DFT results

* Pnma LaAsTe(101) on F-43m SiC(100): r2SCAN+rVV10 minimum distance across the interface d_min 2.09 angstrom
* Cmc2_1 SrBi2Ta2O9(100)/P-43m Cu3TaSe4(100) junction: r2SCAN+rVV10 minimum distance across the interface d_min 1.85 angstrom
* I4/mmm ZrAl3(101) on R-3m RbTbS2(10-14): r2SCAN+rVV10 minimum distance across the interface d_min 2.41 angstrom, interfacial dipole shift 1.42 eV
* P4/mmm NbIr(100)/I4/mmm Bi2O2Te(103) junction, lattice match 2: r2SCAN+rVV10 minimum distance across the interface d_min 2.00 angstrom, interfacial dipole shift -0.238 eV
* Im-3m Nb(110)/P-62m CaAgAs(10-10) junction, lattice match 2: r2SCAN+rVV10 minimum distance across the interface d_min 2.58 angstrom, interfacial dipole shift 1.12 eV
* P6_3mc BeO(11-20)/P4/nmm AgLaOS(001) junction: r2SCAN+rVV10 minimum distance across the interface d_min 2.37 angstrom
* Fm-3m NiSi2(111) on P-3m1 HfS2(0001): r2SCAN+rVV10 minimum distance across the interface d_min 2.32 angstrom, interfacial dipole shift -0.771 eV
* Fm-3m NdTe(100) on P63/mmc MoS2(0001): r2SCAN+rVV10 minimum distance across the interface d_min 2.82 angstrom, interfacial dipole shift -1.85 eV
* Im-3m Nb(110) on P63/mmc GaS(0001): r2SCAN+rVV10 minimum distance across the interface d_min 2.39 angstrom, interfacial dipole shift -0.288 eV
* Fm-3m NbN(100)/R3m GeTe(11-20) junction: r2SCAN+rVV10 minimum distance across the interface d_min 2.13 angstrom, interfacial dipole shift -1.60 eV
* P-3m1 Ta2C(0001)/P6_3/mmc Ti3SiC2(0001) junction: r2SCAN+rVV10 minimum distance across the interface d_min 2.69 angstrom, contact potential difference Φ(film) − Φ(substrate) -0.536 eV
* Fm-3m Pt(100)/Cmcm AgCuS(010) junction: r2SCAN+rVV10 minimum distance across the interface d_min 2.28 angstrom, interfacial dipole shift 0.456 eV
* P3_121 B2O3(01-11)/Fd-3m C(111) junction: r2SCAN+rVV10 minimum distance across the interface d_min 1.41 angstrom
* Pm-3m HoHg(110) on Ama2 Sr2GeSe4(010): r2SCAN+rVV10 minimum distance across the interface d_min 2.70 angstrom, interfacial dipole shift 1.31 eV
* Fm-3m Cu(100)/F-43m ZnS(100) junction: r2SCAN+rVV10 minimum distance across the interface d_min 2.20 angstrom, interfacial dipole shift -2.07 eV
* P3_121 IrGe4(0001)/P2_12_12_1 BaSiO3(001) junction: r2SCAN+rVV10 minimum distance across the interface d_min 1.96 angstrom, interfacial dipole shift 2.57 eV